Simulation summary

[PBEsol] Al4CoSc2Ge2 in I4/mmm, no. 139, silicon on the germanium site (Si_Ge), 1-in-8 replacement: density of electronic states g(E) within roughly 0.4 eV on either side of the Fermi level = 0.314 states/eV per atom
[HSE06] Ga2AlZn3Au3Ti3 in P-1, no. 2: density of electronic states g(E) within roughly 0.4 eV on either side of the Fermi level = 0.446 states/eV per atom, ω_max(Γ) of the simulation cell = 336.9 cm-1, energy relative to the composition-weighted average of TiAuZnGa and TiAuZnAl in their Pmmm forms = 0.568 meV/atom
[MS0] B2 Mo0.5W0.5, lead on the molybdenum site (Pb_Mo), dopant: Pb, 25%: density of electronic states g(E) within roughly 0.4 eV on either side of the Fermi level = 0.831 states/eV per atom
[r2SCAN] GaCu2Hf2 in P4/mbm, no. 127, neutral copper self-interstitial (Cu_i), periodic cell with 30 atoms: density of electronic states g(E) within roughly 0.4 eV on either side of the Fermi level = 0.532 states/eV per atom